## Ga-Zn-O in the amorphous phase (Ga:Zn at. ratio 1:5), Zn atom (bonded to 4 O; 2.86 Å from the defect) at interstitial H (charge -1; as H on metal; nearest metals Zn at 1.7 Å, Zn at 2.0 Å, Zn at 2.4 Å, Zn at 2.5 Å and Zn at 2.9 Å)
LAK on r2SCAN geometries results
remark: such values missed their lab check; a learned potential made the glass; usually not the lowest form at this charge
C_Q(⁶⁷Zn): -24.0 MHz

## amorphous In-Zn oxide (In:Zn = 1:5), Zn atom (bonded to 4 O; 3.63 Å from the defect) at an O vacancy (charge +2; the missing O was bonded to 3 In and 1 Zn; nearest metals In at 2.3 Å, In at 2.4 Å, In at 2.7 Å, Zn at 2.8 Å and Zn at 3.2 Å)
r2SCAN meta-GGA results
remark: such values missed their lab check; a learned potential made the glass; the sign means little, as η is near 1
C_Q(⁶⁷Zn): -10.6 MHz
electric field gradient asymmetry parameter: 0.95